At the DFT-HSE06 level, cubic Mn2FeGa(1 1 0) in #225 (film 6.1 angstroms in thickness) (remark: doubtful: the cells may be in different spin or electronic states, so their differences needn't come from the stated change) shows a DOS near EF (about ±0.2 eV) of 0.366 states/eV per atom and a DOS spin polarization near EF of -5.81 %. At the DFT-HSE06 level, a (010) film of SrMg5In6 (thickness ≈ 7 Å, indexed as {110} in the underlying tetragonal cell) shows a DOS near EF (about ±0.2 eV) of 0.462 states/eV per atom. According to DFT-PBEsol, the (101) surface of Ta5W in P4/mmm (12.4 Å film) has a DOS near EF (about ±0.2 eV) of 1.098 states/eV per atom. According to r²SCAN+SOC, tetragonal Pd3ZnIn2 in #123 has a DOS near EF (about ±0.2 eV) of 0.337 states/eV per atom. At the DFT-HSE06 level, monoclinic V6Mo2Mn(0 0 1) in #12 (film 18.9 angstroms in thickness) shows a DOS near EF (about ±0.2 eV) of 0.752 states/eV per atom. According to DFT-r2SCAN, trigonal PtNiAl3 in #156 has a DOS near EF (about ±0.2 eV) of 0.191 states/eV per atom. According to DFT (LDA), the (11-20) surface of PdNi6 in R-3m (5.0 Å film) has a DOS near EF (about ±0.2 eV) of 2.037 states/eV per atom, a DOS spin polarization near EF of -84.19 % and a maximum local spin moment of 0.818 μB. At the DFT-PBEsol level, tetragonal MgSc4Ag5(1 0 1) in #123 (film 9.8 angstroms in thickness) shows a DOS near EF (about ±0.2 eV) of 1.014 states/eV per atom. According to DFT-HSE06, tetragonal HfTe4(1 1 0) in #124 (film 18.4 angstroms in thickness) has a DOS near EF (about ±0.2 eV) of 0.095 states/eV per atom. At the DFT (LDA) level, hexagonal NiCo2Ge2 in #187 (remark: not the ground state) shows a DOS near EF (about ±0.2 eV) of 0.981 states/eV per atom, a DOS spin polarization near EF of -39.19 % and a maximum local spin moment of 0.577 μB. At the WC level, trigonal Nb2W4Mo3 in #164 shows a DOS near EF (about ±0.2 eV) of 0.499 states/eV per atom. According to DFT (LDA), trigonal Sr6Pt2Pd(11-20) in #162 (film 11.0 angstroms in thickness) has a DOS near EF (about ±0.2 eV) of 0.552 states/eV per atom. According to DFT-HSE06, rhombohedral La2Al2Se(11-20) in #166 (film 8.7 angstroms in thickness) has a DOS near EF (about ±0.2 eV) of 0.470 states/eV per atom. At the DFT-r2SCAN level, a (001) film of TiTaSn (about 7 Å thick, with Sb for the outermost Sn) shows a DOS near EF (about ±0.2 eV) of 0.639 states/eV per atom. According to DFT-HSE06, monoclinic SnSeTe(1 0 0) in #12 (film 17.5 angstroms in thickness) has a DOS near EF (about ±0.2 eV) of 0.224 states/eV per atom. At the HLE17 level, the (100) surface of La2Rh2Bi in P4/mbm (3.8 Å film) (remark: doubtful) shows a DOS near EF (about ±0.2 eV) of 0.778 states/eV per atom. At the optPBE-vdW level, trigonal SnTe2(0001) in #164 (film 11.3 angstroms in thickness) shows a DOS near EF (about ±0.2 eV) of 0.565 states/eV per atom. At the DFT (LDA) level, the (001) surface of tetragonal YC2 in I4/mmm (9.2 Å film) shows a DOS near EF (about ±0.2 eV) of 0.372 states/eV per atom. At the DFT-HSE06 level, the (110) surface of Au2Al in Fm-3m (8.5 Å film) shows a DOS near EF (about ±0.2 eV) of 0.304 states/eV per atom. At the DFT (LDA) level, the (100) surface of CaPtPdGa2 in P4/nmm (8.2 Å film) shows a DOS near EF (about ±0.2 eV) of 0.457 states/eV per atom. According to optPBE-vdW, tetragonal Ni7GaP2(1 0 0) in #139 (film 3.6 angstroms in thickness) has a DOS near EF (about ±0.2 eV) of 0.925 states/eV per atom. At the DFT-HSE06 level, monoclinic FePd3Au in #15 shows a DOS near EF (about ±0.2 eV) of 0.284 states/eV per atom, a DOS spin polarization near EF of -21.83 % and a maximum local spin moment of 3.648 μB. At the DFT-HSE06 level, the (001) surface of ZrTiSi in I4/mmm (14.7 Å film) shows a DOS near EF (about ±0.2 eV) of 0.712 states/eV per atom. At the MVS level, tetragonal Nb3Cu2(1 1 0) in #139 (film 9.2 angstroms in thickness) shows a DOS near EF (about ±0.2 eV) of 0.727 states/eV per atom.